r2SCAN+rVV10 gives Th(SO4)(TeO3) in P21/c an intralayer electron effective mass of 5.3 m_0, a density of states effective mass for electrons of 9.2 m_0, an effective density of states for electrons at T = 300 K of 7e+20 cm^-3, a splitting between the lowest and second-lowest conduction bands of 0.00 eV, an effective hole mass of 8.2 m_0 and an in-plane hole effective mass m*_h,∥ of 9.7 m_0.

r2SCAN+rVV10 gives Br2 Cl2 O1 Rb1 Ta1 in C2 an intralayer electron effective mass of 1.8 m_0, a density of states effective mass for electrons of 4.2 m_0, an effective density of states for electrons at T = 300 K of 2.1e+20 cm^-3, a splitting between the lowest and second-lowest conduction bands of 0.33 eV, an effective hole mass of 1.5 m_0 and an in-plane hole effective mass m*_h,∥ of 1.2 m_0.

r2SCAN+rVV10 predicts that F7 Nb1 Sn1 in P2₁/m has an intralayer electron effective mass of 6.7 m_0, a density of states effective mass for electrons of 10 m_0, an effective density of states for electrons at T = 300 K of 8.4e+20 cm^-3, a splitting between the lowest and second-lowest conduction bands of 0.00 eV, an effective hole mass of 4.5 m_0 and an in-plane hole effective mass m*_h,∥ of 4.2 m_0.

r2SCAN+rVV10 gives Cr2Se2BrCl in Pmm2 an intralayer electron effective mass of 0.41 m_0, a density of states effective mass for electrons of 2.1 m_0, an effective density of states for electrons at T = 300 K of 7.9e+19 cm^-3, an energy offset of the next same-spin conduction band of 0.01 eV, an energy of the opposite-spin conduction band minimum above the CBM of 1.42 eV and an effective hole mass of 0.40 m_0.